{"compound": "iridium monosilicide (IrSi)", "space_group": "Pnma", "system": "Os substitutional on Si", "method": "r2SCAN meta-GGA", "net Bader charge of osmium [e]": 0.28, "atomic magnetic moment of osmium [μB]": 0, "defect relaxation volume [Å3]": 5.8, "d_min(Os-Ir) [Å]": 2.45, "d_min(Os-Si) [Å]": 2.75}
{"compound": "clean Ta(110)", "system": "F atom (bonded to 3 Ta of the surface; one of 2 alike) of reacted XeF2 (split into Xe (with no bond to the surface) and 2 × F (on Ta)), coverage 0.81 × 10¹⁴ cm⁻²", "method": "RPBE ΔSCF on r²SCAN+rVV10 geometries", "remark": "its lab check passed, but had no case like this; other products may be lower", "F 1s binding energy (referenced to the Fermi level, calibrated to one measured line) [eV]": 685.33}
{"compound": "wurtzite aluminium nitride", "system": "complex of a Ca substitutional on Al and a Zr substitutional on Al, -1 charge state, S = 1/2, symmetry close to Cs", "method": "DD-PBE0 on HSE06 geometries", "total spin population on the Al atoms [electrons]": 0.18, "total spin population on the Ca atoms [electrons]": 0.03, "total spin population on the N atoms [electrons]": 0.26, "total spin population on the Zr atoms [electrons]": 0.54}
{"compound": "the gas-phase ligand exchange HfHCl3 + AlH3 → HfH2Cl2 + AlH2Cl", "method": "ωB97X-D3(BJ)", "S(products) − S(reactants) at 298 K and 1 bar [J/(mol K)]": 18.5, "ΔZPE_rxn [kJ/mol]": 1.7}
{"compound": "the gas-phase protolysis TaBr3Cl2 + HCl → TaBr2Cl3 + HBr", "method": "transition-state theory with Eckart tunneling on CCSD(T)//ωB97X-D3(BJ)", "remark": "the same calculation in ωB97M-V missed its lab check on rates; its basis overbinds saddles with such heavy atoms, so the barrier is probably too low", "log10 of the high-pressure-limit rate constant (cm³ molecule⁻¹ s⁻¹) at 100 °C": -15.7, "log10 of the high-pressure-limit rate constant (cm³ molecule⁻¹ s⁻¹) at 200 °C": -15.2, "log10 of the high-pressure-limit rate constant (cm³ molecule⁻¹ s⁻¹) at 300 °C": -14.8, "log10 of the high-pressure-limit rate constant (cm³ molecule⁻¹ s⁻¹) at 400 °C": -14.4}
{"compound": "hafnon (hafnium orthosilicate)", "system": "Si-on-Hf antisite, total magnetization (μB): 1 for q = -1, 0 for q = -2", "method": "DD-r²SCAN", "remark": "such values missed their lab check", "free-to-bound emission linewidth at 0 K (hole capture in charge state -2) [eV]": 0.70}
{"compound": "m-hafnium dioxide", "system": "complex of a Mg substitutional on Hf and a Sc substitutional on Hf, charge state -1", "method": "r2SCAN meta-GGA", "Bader partial charge q on one hafnium atom lying 4.4 Å from the defect center [e]": 2.64, "Bader partial charge q on one hafnium atom lying 4.5 Å from the defect center [e]": 2.64}
{"compound": "wurtzite ZnO", "space_group": "P63mc", "system": "Cu on Zn's site next to N on O's site, charge -1, spin 1/2, about C3v symmetry, nucleus: Cu with 1 N at 1.87 Å and 3 O at 2.04 Å, part of the defect and with the most spin", "method": "r²SCAN on HSE06 geometries", "N↑ − N↓ in the atom's Voronoi cell [electrons]": 0.597}